Simulation summary

When a sheet of MoTe2 is calculated with DFT-PBE, the cell length a is 3.566 Å, the avg. NN distance r_NN is 2.743 Å, the geometric thickness (center to center of the outermost atoms) is 3.624 Å, the shortest center-to-vertex distance in the Mo coordination polyhedron is 2.743 Å and the longest Mo–X distance (X = first-shell neighbor) is 2.743 Å.
When rock-salt lanthanum antimonide [Fm-3m] is calculated with r2SCAN+D4 (remark: doubtful), the density of states within about 0.2 eV of the Fermi energy is 0.078 states/eV per atom.
When antifluorite rubidium sulfide [Fm-3m] is calculated with GW (G₀W₀@LDA), the calculated band gap is 3.51 eV.
We ran DFT-HSE06 on ordered Ge0.2Si0.8C [I-4m2] and found that its calculated band gap is 2.29 eV.
We ran DFT (LDA) on niobium platinum sulfide (NbPtS4) [C2/m] and found that its cell volume per atom is 18.1 Å^3/atom.
When Ge2ZrTiO6 [I4mm] is calculated with DFT (LDA), the cell volume per atom is 12.7 Å^3/atom.
We ran SCAN on C1 N3 Nb2 Ta2 [P-6m2] (+1.6% (0001) biaxial strain, out-of-plane dimension fixed) (remark: doubtful) and found that its density of states within about 0.2 eV of the Fermi energy is 0.376 states/eV per atom.
When cesium thallium titanium fluoride (CsTlTiF6) [P3m1] is calculated with DFT-PBEsol, the cell volume per atom is 17.8 Å^3/atom.